Calculated properties

CsCl-type AuCs (Pm-3m, no. 221) was studied in LDA, where its directional harmonic mean hole mass ⟨1/m_h*⟩⁻¹ equals 0.191 m₀.